Compound & Space group & System & Method & Result \\
\hline
CrIr2Rh & I-4m2 & neutral Rh vacancy, 32-atom cell & SCAN+rVV10 & average DOS within approximately ±0.4 eV of the Fermi level 0.931 states/eV per atom; spin polarization near E$_{F}$ 12.04 %; total spin magnetic moment of the cell 16.95 Bohr magnetons; largest local spin magnetic moment μ$_{spin}$ 2.536 Bohr magnetons \\
intermetallic MgScCu$_{2}$Ga$_{2}$ & P$\bar{3}$m1, trigonal & neutral Ga on the Sc site (Ga$_{\mathrm{Sc}}$), 36-atom cell & PBEsol & average DOS within approximately ±0.4 eV of the Fermi level 0.375 states/eV per atom \\